Hg2ZnTe3 in Cc, (010) surface, 13.5 Å film by r2SCAN+SOC (remark: doubtful: it includes the strain energy of another functional's geometry) -> surface formation energy 0.22 J/m2
RhPdZnGa intermetallic in F4̄3m, (110) slab, t_film = 12.7 Å by HSE (remark: doubtful: it includes the strain energy of another functional's geometry) -> surface formation energy 1.31 J/m2